First-principles data

compound & system & functional & remark & activation energy from the adsorbed reactant [eV] \\
\hline
the reaction Ru(dmbd)(CO)3* → Ru(dmbd)(CO)2* + CO* on Ru(0001) precovered with 1.3 dmbd per nm² & 1.59 nm² cell, dmbd: 2,3-dimethylbutadiene & rev-vdW-DF2 & this method missed its lab check on clean surfaces' barriers; a ligand is bound by another atom than usual & 0.17 \\
SiH$_{3}$SiH$_{2}$SiH$_{2}$_ad → SiH$_{3}$SiH$_{2}$_ad + SiH$_{2}$_ad on ZrSi$_{2}$(021) (Si-term., c < a < b) & - & rev-vdW-DF2 & this method missed its lab check & 0.55 \\